DFT results

TlCsIBr2 (space group P4/mmm) | MACE-MPA-0 (machine-learned potential) (remark: doubtful: the cell and its end members may not have kept one structure) | enthalpy of mixing ΔH_mix from the Pm-3m end members CsTlBr3 and CsTlI3: 2.327 meV atom⁻¹